{"compound": "beta-Ga2O3", "space_group": "C2/m, No. 12", "system": "indium–sulfur complex (InGa–SO)", "method": "DFT-HSE06", "(2+/0) charge transition level above the VBM [eV]": 1.58, "(2+/0) charge transition level below the CBM [eV]": 2.60}